Q: What does PBEsol + Boltzmann transport with a constant mean free path give for LiNi2P2 (I4/mmm) (r2SCAN structure) (remark: the same calculation in r2SCAN missed its lab check)?
A: The apparent carrier density 1/(e·abs(⟨RH⟩)) at 295 K is 5.66 ×10²² cm⁻³ and the μH(295 K) per nm of mean free path is 0.986 cm2/V·s.

Task: estimate the PBEsol on r2SCAN geometries result for the recoil ejection of Cl from the surface of (110)-oriented copper with 2.8 × 10¹⁴ chlorine atoms/cm² added to its bare surface (kick along the outward normal to the Cl atom, which has 2 Cl-Cu bonds to the surface and is outermost, 0.72 nm² cell at 0 K) (remark: the same calculation in r2SCAN missed its lab check on differences between elements' cohesive energies).
Answer: single-point removal energy of neutral Cl with no geometry optimization 3.91 eV

Task: estimate the harmonic transition-state theory on r2SCAN+rVV10//rev-vdW-DF2 result for the decomposition of adsorbed Al(Me-amd)(C2H5) to adsorbed Al(Me-amd) and C2H5 fragments on the Al/Ir termination of IrAl(110) (Me-amd: N,N'-dimethylacetamidinate) (remark: the same calculation in rev-vdW-DF2 missed its lab check on barriers; an earlier saddle may be higher).
Answer: log10 of the forward rate constant in s⁻¹ at 200 °C 9.8, log10 of the forward rate constant in s⁻¹ at 300 °C 10.7, log10 of the forward rate constant in s⁻¹ at 400 °C 11.3 and log₁₀(k_−1/s⁻¹), reverse step, per site with θ = 1 for each reacting adsorbate, T = 300 °C 5.9

Q: What does r2SCAN+rVV10 on rev-vdW-DF2 geometries give for an ordered monolayer of the thiol C11H25NS (R-SH → RS* + ½ H2, R = 11-aminoundecyl) on bare Au(111) (5.49 molecules per nm², 2 per cell) (remark: this kind of calculation missed its lab check; without the metal adatoms that real thiolates bind; such changes were mostly too negative; without the herringbone reconstruction)?
A: The Φ_coated − Φ_uncoated is -0.62 eV.

Q: What does RPBE on r2SCAN+rVV10 geometries give for single Rh atom on freestanding pristine monolayer 1T-HfSe2 (remark: the same calculation in r2SCAN+rVV10 missed its lab check; may not be converged)?
A: The ΔETS for atom permeation, referenced to the gas-phase atom is -2.20 eV.

Q: What does HISS give for the N_O defect in a-In-Zn-O (In/Zn = 5/1) (at an O site originally bonded to Zn at 1.93 Å, In at 2.10 Å, In at 2.14 Å) (remark: a learned potential made the glass; not checked against measurements, and a related check on crystals missed; one site in one model)?
A: The transition level ε(1-/1+) measured down from the CBM is 0.11 eV and the transition level ε(1-/1+) measured from the VBM is 2.69 eV.

Q: What does HSE06 on r2SCAN geometries give for a Ga atom (bonded to 4 O at 1.81 to 1.86 Å) in melt-quenched amorphous InGaZnO4 (quench rate 3 K/ps) (defect-free, quenched sample 4) (remark: such values missed their lab check; a learned potential made the glass)?
A: The ⁷¹Ga quadrupolar coupling constant C_Q is -15.2 MHz.

Q: What does ωB97M-V//r2SCAN+rVV10 give for the reaction Ru(PhEt)(Et-chd) → Ru(PhEt)* + Et-chd (Ru(PhEt)(Et-chd) = (1-ethyl-1,4-cyclohexadiene)(ethylbenzene)ruthenium) at a full inhibitor layer of (dimethylamino)trimethylsilane (bound by SiMe3(NMe2) + H* → SiC3H9* + C2H7N; 2.8 per nm²) on amorphous SiO2 with 4.1 OH per nm² (1.45 nm² cell) (remark: not checked against measurements; one patch of a glass that a learned potential made; other bonds change too; the slab has a lower form)?
A: The overall reaction energy, separated reactants to separated products is 1.41 eV.

Task: estimate the rev-vdW-DF2 on r2SCAN+rVV10 geometries result for single Ni atom on freestanding pristine monolayer 1T-HfS2 (remark: not checked against measurements).
Answer: Eb for penetration through the sheet, from the landing site 2.37 eV

Q: What does RPBE//r2SCAN+rVV10 give for the reaction Cl* + H* → HCl(g) (recombinative desorption; both atoms leave one Ge atom) with both atoms from the first of two neighbouring top atoms that aren't dimerised (GeH-Cl and GeH-H) on otherwise H-covered Ge(001)-2×1 under −1.5% in-plane strain (2.48 nm² cell) (remark: r2SCAN+rVV10 missed its lab check on barriers)?
A: The activation energy barrier (Ea) is 1.59 eV and the barrier for the back reaction of the adsorbed products is 0.83 eV.

Q: What does rev-vdW-DF2 on r2SCAN+rVV10 geometries give for the reaction Mg-O + H2O → Mg-OH + H-O of one molecule with one Mg-O bond in MgAl2O4 in the amorphous state (at one 2.08 Å bond picked as typical, with the attacked Mg bonded to 5 O, and the leaving O to 1 Al and 3 Mg at angles of 89°, 109° and 128° to the bond) (remark: not checked against measurements; a learned potential made the glass; other bonds change too; the search is unsure in glasses with a metal)?
A: The reactant complex energy with respect to the isolated molecule and the empty glass is 0.61 eV.

Q: What does r2SCAN ΔSCF on r2SCAN+rVV10 geometries give for a surface F atom (bonded to Al; 1.0 Å above the adsorbate-free surface's top heavy atom) beside intact adsorbed BF3 on amorphous Al2O3 with 7.2 F atoms/nm² (coverage 0.90 per nm²) (remark: its lab check passed, but had no case like this; one small patch, and a learned potential made the glass; the surface is metastable, as it has a lower form; a bond of the surface opens)?
A: The binding energy Eb of the fluorine 1s level with respect to the vacuum level of the surface without adsorbates (calibrated to one measured line) is 691.23 eV.

Q: What does r2SCAN+rVV10 on rescaled rev-vdW-DF2 geometries give for P in place of one Si atom 5.4 Å below the Si-terminated C49-TiSi2(021) surface (axes a < c < b) (remark: the same calculation in rev-vdW-DF2 missed its lab check on pure metals; the real surface would probably be partly covered by its own adatoms)?
A: The substitution energy of P for Si (P referenced to gas-phase PH3 minus 3/2 H2, Si to solid Si) is -0.46 eV.

Task: estimate the r2SCAN + Landauer transport result for chlorine on the Ru sublattice at the Σ3 (112)[1-10] symmetric tilt grain boundary in RuAl with the CsCl structure (1.15 solute atoms per nm²) (remark: this method missed its lab check on pure metals' clean boundaries; may not be converged).
Answer: solute-induced increase in specific grain boundary resistance 0.35 fΩ m², specific resistance 1.01 fΩ m², mean electron reflection probability 57.8 % and G/A (Landauer) 0.5747 ×10¹⁵ S/m²

Q: What does r²SCAN give for a Ga atom (bonded to 4 O; 3.01 Å from the defect) at an O vacancy holding one H (charge -1; as H on metal; the missing O was bonded to 2 Ga and 2 Zn; nearest metals Ga at 1.4 Å, Ga at 1.7 Å, Ga at 2.1 Å, Ga at 3.0 Å and Ga at 3.6 Å) in amorphous gallium zinc oxide with an atomic Ga:Zn ratio of 5:1 (remark: not checked against measurements; a learned potential made the glass; metals trap two of the electrons, and in HSE06 such forms are almost never as stable as charge +1; without the cell's charged background, about 0.2 eV higher per unit of positive charge; with the core hole its sign may differ)?
A: The Ga 1s BE shift (initial state only) vs. mean Ga BE of the defect-free film is 0.31 eV and the initial-state chemical shift of the Ga 1s XPS binding energy from the same atom's defect-free value is -0.08 eV.

Q: What does HSE give for a lithium substitutional (LiC) in cubic diamond (carbon)?
A: The full width at half maximum of the emission band at 300 K for electron capture at charge 0 is 0.35 eV.

Q: What does harmonic transition-state theory on optB88-vdW//rev-vdW-DF2 give for the reaction Cu(cod)* → Cu(cyclo[CCH2CH2CHCHCH2CH2CH])* + H* on Al-terminated θ-CuAl2(001) (cod: 1,5-cyclooctadiene) (remark: the same calculation in rev-vdW-DF2 missed its lab check on barriers; the surface itself rearranges)?
A: The log₁₀(k_−1/s⁻¹), reverse step, per site with θ = 1 for each reacting adsorbate, T = 300 °C is 5.7.

Task: estimate the CCSD(T)//ωB97X-D3(BJ) result for F atom loss from gaseous C3F6 to form CF3CCF2 (parent molecule: hexafluoropropene) (remark: not checked against measurements).
Answer: bond dissociation energy at 0 K 5.10 eV

Task: estimate the PW6B95-D3(BJ)//ωB97X-D3(BJ) result for the gas-phase reaction Hf(MeCp)2(CH3)2 + SiH3NHSiH3 → Hf(N(SiH3)2)(MeCp)2(CH3) + CH4 (second reactant: a molecular model of an imide bridge; surface modeled: silicon nitride) (remark: not checked against measurements).
Answer: H(products) − H(reactants) at 298 K -142.7 kJ mol⁻¹

Q: What does rev-vdW-DF2//r2SCAN+rVV10 give for tricarbonyl(trimethylenemethane)ruthenium adsorbed on a full inhibitor layer of (dimethylamino)trimethylsilane (bound by SiMe3(NMe2) + H* → SiC3H9* + C2H7N; 3.9 per nm²) on amorphous Ta2O5 with 4.7×10¹⁴ OH/cm² (1.27 nm² cell) (remark: not checked against measurements; one patch of a glass that a learned potential made; the slab has a lower form)?
A: The adsorption energy for molecular (undissociated) adsorption, negative if favorable is -0.48 eV.

Task: estimate the rev-vdW-DF2 result for Mo(CH3C(CH2)(CH3)N)((CH3)3CN) adsorbed on Si-terminated tetragonal MoSi2(112).
Answer: maximum C–N bond distance in the adsorbate 1.48 Å

Task: estimate the r2SCAN on r2SCAN+rVV10 geometries result for the reaction Si-N + H2O → Si-OH + H-N of one molecule with one Si-N bond in non-crystalline SiOCN with 11 atom % H (represented by Si40O40N18C10H14) (at one 1.73 Å bond picked for a low transition state, with the attacked Si bonded to 2 O, 1 N and 1 C, and the leaving N to 3 Si at angles of 107° and 135° to the bond) (remark: the same calculation in r2SCAN+rVV10 missed its lab check on reaction energies; the glass is a bond-switching model; the attacked bond doesn't fully break).
Answer: E(product) − E(empty glass) − E(free molecule) 0.42 eV

Task: estimate the r²SCAN result for an In atom (bonded to 5 O; 3.87 Å from the defect) at an O vacancy (charge 0; the missing O was bonded to 4 Ga; nearest metals Ga at 1.3 Å, Ga at 1.6 Å, Ga at 2.3 Å, Ga at 2.3 Å and Ga at 3.4 Å) in amorphous indium gallium oxide with an atomic In:Ga ratio of 1:5 (remark: not checked against measurements; a learned potential made the glass; with the core hole its sign may differ).
Answer: In 1s BE shift (initial state only) vs. mean In BE of the defect-free film 0.79 eV and initial-state chemical shift of the In 1s XPS binding energy from the same atom's defect-free value 0.45 eV

Q: What does HSE06-D3(BJ)//r2SCAN+rVV10 give for the reaction Zr(CH3)3* + F* + Al(CH3)3(g) → Zr(CH3)4* + AlF(CH3)2(g) at a top Zr atom (originally bonded to 6 F) on (100) face of β-ZrF4 (1.54 nm² cell) (remark: not checked against measurements)?
A: The ligand-uptake reaction energy is 0.92 eV.